Computed values

We ran r2SCAN meta-GGA on an In atom (bonded to 5 O; 2.60 Å from the defect) at an O vacancy holding one H (charge -1; as H on metal; the missing O was bonded to 1 In, 1 Ga and 1 Zn; nearest metals Ga at 1.6 Å, In at 1.9 Å, Zn at 1.9 Å, Ga at 3.2 Å and In at 3.5 Å) in amorphous InGaZnO4 cooled from the melt at 3 K/ps (remark: such values missed their lab check, which had only other elements; a learned potential made the glass; metals trap two of the electrons, and in HSE06 such forms are almost never as stable as charge +1; includes a lasting rearrangement of the glass) and found that its quadrupole coupling C_Q of ¹¹⁵In is 110 MHz and its field-gradient asymmetry η is 0.44.

We ran r2SCAN on HSE06 geometries on a nickel-for-tin substitution in cassiterite (SnO2) (charge -2, spin 1, about D2h symmetry, nucleus: O with 3 Sn at 2.04 to 2.09 Å, 4.69 Å from the atom with the most spin, mean of 2 alike) (remark: in a test radical the isotropic part was over 25% off the all-electron value) and found that its isotropic ¹⁷O hyperfine coupling a is -5.29 MHz and its axial ¹⁷O hyperfine coupling b (A∥ = a + 2b) is -0.42 MHz.

When an O atom (bonded to 1 In and 2 Ga; 3.14 Å from the defect) at an O vacancy holding one H (charge -1; as H on metal; the missing O was bonded to 2 Ga and 1 Zn; nearest metals Ga at 1.5 Å, Ga at 1.6 Å, Zn at 2.0 Å, Ga at 3.5 Å and Zn at 3.5 Å) in amorphous phase of In-Ga-Zn-O with 1:3:2 cation stoichiometry is calculated with r2SCAN meta-GGA (remark: not checked against measurements; a learned potential made the glass; metals trap two of the electrons, and in HSE06 such forms are almost never as stable as charge +1; without the cell's charged background, about 0.2 eV higher per unit of positive charge; with the core hole its sign may differ), the initial-state O 1s binding-energy shift (relative to its element's mean in the defect-free film) is 0.01 eV and the initial-state O 1s binding-energy shift (relative to the same atom without the defect) is -0.51 eV.

We ran RPBE on rescaled PBEsol geometries on the [1-210]-oriented step edge, as found on vicinal surfaces inclined toward (10-10), on the (10-11) face of Co (space group P63/mmc) (monolayer-high step on the unreconstructed (40-43) vicinal surface, 17.0 Å wide terraces with closely spaced top two planes, edge termination second lowest in PBEsol energy, with 6-fold coordinated Co as its least coordinated atom) (remark: such dipoles came out smaller than the few measured ones) and found that its step dipole moment per period (positive if it lowers the work function) is 0.201 D.